elemental silicon (#194), brittle cleavage parallel to the (0001) crystallographic plane, hexagonal-diamond structure, d = 2.37 Å between the planes either side of the cut by r²SCAN → rigid separation energy (at a rigid opening of 0.15 Å) 0.105 J/m², rigid separation energy (at a rigid opening of 0.3 Å) 0.350 J/m², rigid separation energy (at a rigid opening of 0.45 Å) 0.664 J/m², rigid separation energy (at a rigid opening of 0.6 Å) 1.004 J/m², rigid separation energy (at a rigid opening of 0.8 Å) 1.456 J/m², rigid separation energy (at a rigid opening of 1.05 Å) 1.978 J/m²
Ag3Sn (#59), brittle cleavage parallel to the (001) crystallographic plane, D0_a, b < c < a, cleavage between layers d = 1.75 Å apart, Ag and Sn both in the outermost layer of each face by r²SCAN → rigid separation energy (at a rigid opening of 1.4 Å) 0.975 J/m², rigid separation energy (at a rigid opening of 1.9 Å) 1.178 J/m², rigid separation energy (at a rigid opening of 2.6 Å) 1.328 J/m², rigid separation energy (at a rigid opening of 3.6 Å) 1.388 J/m², rigid separation energy (rigidly separated, far apart) 1.432 J/m²